compound	space group	method	result
InAg2Dy	Fm-3m	PBEsol	formation enthalpy -0.42 eV per atom
NiYbH3	Pm-3m	r²SCAN	D_calc 9.22 g cm⁻³; energy above the lowest-energy combination of other phases 14 meV per atom; energy of cohesion 3.28 eV per atom; electronic density of states at the Fermi level N(E_F) 0.48 per eV per atom